[transition-state theory on ωB97M-V//r²SCAN+rVV10] NH2/NH-terminated amorphous Si3N4 (4.3 NH2/nm², 4.3 NH/nm²), (cyclopentadienyl)tris(dimethylamido)hafnium adsorbed, 1.16 nm² cell, gas at 10 Pa (remark: not checked against measurements; a lower, reacted state exists; one patch of a glass that a learned potential made; the slab has a lower form): log10 of the equilibrium site occupancy (fraction of sites) by the intact molecule at 250 °C, neglecting reactions = -4.5
[rev-vdW-DF2//r²SCAN+rVV10] a-HfO2 slab with 6.7 surface OH per nm², reaction Hf(NMe2)4 → HfC8H24N4(H)* (in which the surface's O-H bond parts, with what it took from the surface in brackets; Hf(NMe2)4 = tetrakis(dimethylamido)hafnium) at a full inhibitor layer of p-toluidine (bound by toluidine + OH* → C7H8N* + H2O; 4.2 per nm²), 1.19 nm² cell (remark: not checked against measurements; a product has no bond to the surface, and might desorb; one patch of a glass that a learned potential made; other bonds change too): ΔE_rxn (separated reactants → adsorbed products) = 0.62 eV